According to r2SCAN+rVV10, Sn4SeS3Te4 in Cm has a density of states within about 0.4 eV of the Fermi energy of 0.244 states/eV per atom and a mixing energy relative to SnSTe and SnSeTe in the P21/m structure of 0.735 meV per atom.

According to r²SCAN, a (100) slab of Cd6SSe5 in Cmmm (t_film = 8.4 Å) has a workfunction of 5.25 eV.

At the PBEsol level, a substitutional Fe impurity at the In site (Fe_In) (6-fold site) in Pt2In3 in P-3m1 (Fe doping level: 16.7%) shows a density of states within about 0.4 eV of the Fermi energy of 0.481 states/eV per atom, a near-EF spin polarization of -39.46 %, a total magnetic moment per cell of 3.532 μB and a maximum local spin moment of 3.227 μB.

At the SevenNet-0 (machine-learned potential) level, Sr2Ni2SnSi3 in Cm shows a Hill-averaged shear modulus GH of 19.67 GPa, a Hill Young's modulus EH of 54.00 GPa, a max. Γ phonon freq. (computed cell) of 327.1 1/cm, a mixing energy relative to SrNiSi2 and SrNiSn2 in the Cmcm structure of 32.40 meV per atom, a Voigt-Reuss-Hill Poisson ratio ν_VRH of 0.373 and a polycrystalline longitudinal sound velocity of 4.349 km s⁻¹.